| crystal | symmetry | system | method | remark | result | observed |
|---|---|---|---|---|---|---|
| RbEuSe₂ | R3̄m | - | DFT-PBEsol | - | lattice constant a 4.295 Å; lattice constant c 23.45 Å; density 5.258 g/cm³; mean distance to the nearest neighbour 3.049 Å | - |
| MnP-type MoAs | - | - | DFT-r2SCAN | - | lattice constant a 6.042 Å; lattice constant b 3.383 Å; lattice constant c 6.375 Å; density 8.709 g/cm³; mean distance to the nearest neighbour 2.540 Å | - |
| Hf₂SnO | Fdd2 | - | DFT-r2SCAN | - | lattice constant a 5.722 Å; lattice constant b 9.625 Å; lattice constant c 10.57 Å; density 11.22 g/cm³; mean distance to the nearest neighbour 2.337 Å; shortest distance from Sn to its first shell of neighbours 3.081 Å | - |
| PtSTe | F4̄3m | - | DFT-PBEsol | - | lattice constant a 10.58 Å; density 7.953 g/cm³; mean distance to the nearest neighbour 2.485 Å | - |
| CI₃F | Pnma | external pressure of 4.5 GPa | r²SCAN+D3(BJ) | - | lattice constant a 7.946 Å; lattice constant b 9.959 Å; lattice constant c 6.466 Å; density 5.345 g/cm³; mean distance to the nearest neighbour 1.830 Å | - |
| Y₂NiZn | P2₁/m | - | DFT-r2SCAN | - | lattice constant a 5.824 Å; lattice constant b 4.394 Å; lattice constant c 7.312 Å; density 5.802 g/cm³; mean distance to the nearest neighbour 2.755 Å; β of the conventional cell 112.6 ° | - |
| ordered WSe₁.₂₅S₀.₇₅ | Cm | ε_[010] = -1.5%, uniaxial | r²SCAN+D3(BJ) | - | lattice constant a 26.39 Å; lattice constant b 3.201 Å; lattice constant c 5.636 Å; density 8.739 g/cm³; mean distance to the nearest neighbour 2.451 Å; shortest distance from S to its first shell of neighbours 2.400 Å | - |
| CO2 | P42/mnm | at 4 GPa | HSE06+D3 | - | lattice constant a 3.973 Å; lattice constant c 4.489 Å; density 2.063 g/cm³; mean distance to the nearest neighbour 1.160 Å | CO2 (solid, Pa-3) at ambient pressure: density = 1557 kg/m³ (198 K) |
| VPt₂S₂Se₄ | P3m1 | magnetic moments reversed on every other (0001) plane | r²SCAN+D3(BJ) | - | lattice constant a 3.592 Å; lattice constant c 16.09 Å; density 7.584 g/cm³; mean distance to the nearest neighbour 2.469 Å | - |
| anti-CdI2-type Ti₂O | - | ε_[11̄00] = -1%, uniaxial | DFT-r2SCAN | - | lattice constant a 2.937 Å; lattice constant c 4.832 Å; density 5.109 g/cm³; mean distance to the nearest neighbour 2.135 Å; shortest distance from O to its first shell of neighbours 2.135 Å; longest distance from O to its first shell of neighbours 2.148 Å | unstrained Ti2O (anti-CdI2 type, P-3m1): a = 2.96 Å (298 K); unstrained Ti2O (hexagonal, P-3m1): density = 5 g/cm³ (X-ray density) |
| Si₂C₃ | Imma | - | r²SCAN+D3(BJ) | - | lattice constant a 2.495 Å; lattice constant b 20.10 Å; lattice constant c 4.367 Å; density 2.796 g/cm³; mean distance to the nearest neighbour 1.662 Å; shortest distance from C to its first shell of neighbours 1.447 Å | - |
| Sc₂In₂P₃F₃ | C2 | - | DFT-HSE06 | - | lattice constant a 11.67 Å; lattice constant b 5.920 Å; lattice constant c 6.877 Å; density 3.800 g/cm³; mean distance to the nearest neighbour 2.261 Å; β of the conventional cell 120.3 ° | - |
| PuPt₂Si₂ | P4/nmm | (001) plane strained biaxially by +1% | DFT-PBEsol | not the ground state | lattice constant a 4.221 Å; lattice constant c 9.669 Å; density 13.31 g/cm³; mean distance to the nearest neighbour 2.560 Å; shortest distance from Pu to its first shell of neighbours 3.162 Å; longest distance from Pu to its first shell of neighbours 3.257 Å | - |
| Ga₃B₄N₄P₃ | R3m | external pressure of 3 GPa | r²SCAN+rVV10 | - | lattice constant a 2.958 Å; lattice constant c 60.83 Å; density 4.339 g/cm³; mean distance to the nearest neighbour 1.803 Å; shortest distance from P to its first shell of neighbours 1.853 Å; longest distance from P to its first shell of neighbours 1.955 Å | - |
| LaAlSiO | P6₃mc | - | DFT-HSE06 | - | lattice constant a 4.115 Å; lattice constant c 10.71 Å; density 4.438 g/cm³; mean distance to the nearest neighbour 2.150 Å; shortest distance from Al to its first shell of neighbours 1.820 Å; longest distance from Al to its first shell of neighbours 1.820 Å | - |
| CsInI₃ | R3̄ | (0001) plane strained biaxially by -0.75% | DFT-PBEsol | - | lattice constant a 8.458 Å; lattice constant c 20.96 Å; density 4.822 g/cm³; mean distance to the nearest neighbour 3.203 Å; shortest distance from Cs to its first shell of neighbours 4.032 Å; longest distance from Cs to its first shell of neighbours 4.426 Å | - |